Calculated properties

* TaZr2S5Te [Cm, #8]: rVV10 near-Fermi-level density of states (DOS, window half-width ≈ 0.4 eV) 0.430 states/eV per atom, Voigt–Reuss–Hill shear modulus 20.82 GPa, Young's modulus E in the Hill approximation 51.98 GPa, largest normal-mode wavenumber at the simulation cell's Brillouin-zone center 330.6 cm⁻¹, Poisson's ratio (Voigt–Reuss–Hill average) 0.248
* LiSrBi [P4/nmm], (100) surface, 12.0 Å film: MVS calculated Eg (direct) 1.254 eV
* Mg2HfSnO6 [R3], neutral Mg vacancy (site 2 of 2), 40-atom cell: PBEsol M_tot per cell 2 μB, maximum site-projected spin moment 0.286 μB
* half-Heusler RuVSb(110) slab [F-43m, #216], film 6.3 angstroms in thickness: HISS calculated electronic band gap 0.48 eV